Simulation summary

monolayer of MoS2, with one top S in 16 missing, recoil ejection of Mo from the surface, kick along the outward normal to the Mo atom, which has 6 Mo-S bonds to the surface and lies 1.55 Å below the highest atom, 1.40 nm² cell at 0 K
functional: r²SCAN molecular dynamics
remark: not checked against measurements
outward kinetic energy of escaped molybdenum (estimated, 22.94 eV recoil): 0.36 eV
outward kinetic energy of escaped molybdenum (estimated, 24.2 eV recoil): 1.71 eV

F-decorated Σ9 (114)[1-10] symmetric tilt grain boundary in bcc W, interstitial, 4.69 solute atoms per nm²
functional: PBEsol+SOC + Landauer transport
remark: the same calculation in r2SCAN missed its lab check on pure metals' clean boundaries; the solute changed the boundary's structure; may not be converged
increase in resistance-area product over the clean boundary: 0.31 fΩ m²
area-specific resistance: 1.90 fΩ m²
average electron reflection coefficient: 60.6 %
Landauer G/A: 0.3180 ×10¹⁵ S/m²

gaseous InMe2(NSi2H6), name: (disilylamido)dimethylindium
functional: binary-encounter-Bethe (BEB) theory on Hartree-Fock orbitals with an ωB97M-V threshold
remark: this method missed its lab check
maximum total electron ionization cross section σ_max: 19.9 Å²

isolated Ti adatom on Rh(111) at an A step (square microfacet)
functional: RPBE
total-energy difference, adatom at the base of the step minus adatom on the terrace: -0.781 eV

layered hexagonal (held flat) AlN with Sr on 12.5% of the cation sites and Ge on 12.5% of the cation sites, stress-free, one quasi-random Al36Sr6Ge6N48 cell
functional: HSE06 on r²SCAN+rVV10 geometries
remark: this method missed its lab check
calculated band-gap energy (counting any defect levels): 2.7 eV

aqueous-phase deprotonation step [TeF(OH)3(H2O)] → [TeOF(OH)2]⁻ + H2O + H⁺
functional: LC-ωPBE-D3(BJ)/SMD//B3LYP-D4 with no outer waters and a literature proton hydration energy
remark: the same calculation in ωB97M-V/SMD missed its lab check; the method's mean absolute error on like measurements is 4.1 log units
pKa value at 25 °C: 7.1

polar orthorhombic (Pca21) ZrO2 with Si on 3.12% of the cation sites and Ce on 3.12% of the cation sites, stress-free, one quasi-random Zr30SiCeO64 cell
functional: GGA-PBEsol
remark: not checked against measurements
cell parameter a: 5.271 Å
b: 5.048 Å
lattice constant c: 5.073 Å

MgSiO3 (amorphous), reaction Mg-O + NH3 → Mg-NH2 + H-O of one molecule with one Mg-O bond, at one 2.19 Å bond picked as typical, with the attacked Mg bonded to 6 O, and the leaving O to 1 Si and 3 Mg at angles of 90°, 90° and 99° to the bond
functional: r²SCAN+rVV10
remark: this method missed its lab check on reaction energies; a learned potential made the glass; other bonds change too; the search is unsure in glasses with a metal
ΔG_rxn (25 °C, each gas at 1 bar): 1.75 eV
ΔG_rxn (400 °C, each gas at 1 bar): 2.38 eV
ΔG_rxn (900 °C, each gas at 1 bar): 3.16 eV